DFT results

ScNiIrAl [F-43m] | r2SCAN meta-GGA | unscreened free-carrier plasma energy ħω_p: 5.38 eV | lowest plasmon energy: 15.57 eV | plasmonic figure of merit −ε′/ε″ at 633 nm: 0.18 | solar-weighted absorptance of an optically thick sample: 43 % | daylight transmission at 10 nm thickness: 42 % | mean imaginary part of the interband dielectric function from 800 to 2500 nm: 30
Mg3Zn2Sn [P4/mmm] | r2SCAN meta-GGA | unscreened free-carrier plasma energy ħω_p: 8.74 eV | minimum unscreened plasma energy over polarizations: 7.74 eV | lowest plasmon energy: 12.28 eV | plasmonic figure of merit −ε′/ε″ at 633 nm: 1.3 | solar-weighted absorptance of an optically thick sample: 15 % | daylight transmission at 10 nm thickness: 18 %
Nb2Co2Zn [P4/mbm] | r2SCAN meta-GGA | unscreened free-carrier plasma energy ħω_p: 2.73 eV | minimum unscreened plasma energy over polarizations: 2.57 eV | lowest plasmon energy: 16.67 eV | solar-weighted absorptance of an optically thick sample: 42 % | daylight transmission at 10 nm thickness: 14 % | hyperbolic bandwidth: 0.00 eV
Nb2VIr [Ama2] | r2SCAN meta-GGA | unscreened free-carrier plasma energy ħω_p: 3.94 eV | minimum unscreened plasma energy over polarizations: 3.87 eV | lowest plasmon energy: 10.59 eV | plasmonic figure of merit −ε′/ε″ at 633 nm: 0.11 | solar-weighted absorptance of an optically thick sample: 34 % | daylight transmission at 10 nm thickness: 11 %
NbMnPt2 [P4/mmm] | r2SCAN meta-GGA | unscreened free-carrier plasma energy ħω_p: 4.09 eV | minimum unscreened plasma energy over polarizations: 3.83 eV | lowest plasmon energy: 13.15 eV | solar-weighted absorptance of an optically thick sample: 41 % | daylight transmission at 10 nm thickness: 11 % | hyperbolic bandwidth: 0.00 eV
Sc3Au2Ga3 [Cmcm] | r2SCAN meta-GGA | unscreened free-carrier plasma energy ħω_p: 3.16 eV | minimum unscreened plasma energy over polarizations: 2.54 eV | lowest plasmon energy: 13.77 eV | plasmonic figure of merit −ε′/ε″ at 633 nm: 0.06 | solar-weighted absorptance of an optically thick sample: 44 % | daylight transmission at 10 nm thickness: 31 %
Sc8Si3Te4Se [R-3m] | r2SCAN meta-GGA | unscreened free-carrier plasma energy ħω_p: 3.10 eV | minimum unscreened plasma energy over polarizations: 2.59 eV | lowest plasmon energy: 16.54 eV | solar-weighted absorptance of an optically thick sample: 59 % | daylight transmission at 10 nm thickness: 39 % | hyperbolic bandwidth: 0.00 eV
Y2Ag4Al3 [Fmmm] | r2SCAN meta-GGA | unscreened free-carrier plasma energy ħω_p: 4.38 eV | minimum unscreened plasma energy over polarizations: 3.78 eV | lowest plasmon energy: 12.21 eV | plasmonic figure of merit −ε′/ε″ at 633 nm: 0.04 | solar-weighted absorptance of an optically thick sample: 40 % | daylight transmission at 10 nm thickness: 22 %
Ag4Au2Sn [C2/m] | r2SCAN meta-GGA | unscreened free-carrier plasma energy ħω_p: 6.06 eV | minimum unscreened plasma energy over polarizations: 5.08 eV | plasmonic figure of merit −ε′/ε″ at 633 nm: 0.86 | solar-weighted absorptance of an optically thick sample: 28 % | daylight transmission at 10 nm thickness: 25 % | hyperbolic bandwidth: 0.00 eV
Li2AgZnF8 [Cmmm] | r2SCAN meta-GGA | unscreened free-carrier plasma energy ħω_p: 1.49 eV | minimum unscreened plasma energy over polarizations: 0.13 eV | lowest plasmon energy: 1.30 eV | onset of interband transitions: 0.61 eV | width of the transparent region above the plasmon frequency: 1.35 eV | solar-weighted absorptance of an optically thick sample: 80 %
Y2PdGe6 [Amm2] | r2SCAN meta-GGA | unscreened free-carrier plasma energy ħω_p: 4.08 eV | minimum unscreened plasma energy over polarizations: 2.40 eV | lowest plasmon energy: 15.49 eV | plasmonic figure of merit −ε′/ε″ at 633 nm: 0.14 | solar-weighted absorptance of an optically thick sample: 38 % | daylight transmission at 10 nm thickness: 22 %
ReGa3 [P42/mnm] | r2SCAN meta-GGA | unscreened free-carrier plasma energy ħω_p: 1.97 eV | lowest plasmon energy: 0.87 eV | width of the transparent region above the plasmon frequency: 0.00 eV | solar-weighted absorptance of an optically thick sample: 60 % | daylight transmission at 10 nm thickness: 37 % | hyperbolic bandwidth: 0.00 eV
Ba2Au4BiSb3 [P-4m2] | r2SCAN+rVV10 | unscreened free-carrier plasma energy ħω_p: 4.27 eV | minimum unscreened plasma energy over polarizations: 2.60 eV | lowest plasmon energy: 11.23 eV | solar-weighted absorptance of an optically thick sample: 46 % | daylight transmission at 10 nm thickness: 27 % | hyperbolic bandwidth: 0.00 eV
Ca2FeAuN [P4/mmm] | r2SCAN meta-GGA | unscreened free-carrier plasma energy ħω_p: 3.30 eV | minimum unscreened plasma energy over polarizations: 2.82 eV | lowest plasmon energy: 1.28 eV | width of the transparent region above the plasmon frequency: 0.00 eV | solar-weighted absorptance of an optically thick sample: 52 % | daylight transmission at 10 nm thickness: 29 %
ScNi9Al2 [P4/mmm] | r2SCAN meta-GGA | unscreened free-carrier plasma energy ħω_p: 3.30 eV | minimum unscreened plasma energy over polarizations: 2.81 eV | lowest plasmon energy: 15.98 eV | plasmonic figure of merit −ε′/ε″ at 633 nm: 0.31 | solar-weighted absorptance of an optically thick sample: 37 % | daylight transmission at 10 nm thickness: 19 %
SrRh4As2 [P42/mnm] | r2SCAN meta-GGA | unscreened free-carrier plasma energy ħω_p: 3.86 eV | minimum unscreened plasma energy over polarizations: 2.78 eV | lowest plasmon energy: 15.70 eV | plasmonic figure of merit −ε′/ε″ at 633 nm: 0.29 | solar-weighted absorptance of an optically thick sample: 38 % | daylight transmission at 10 nm thickness: 20 %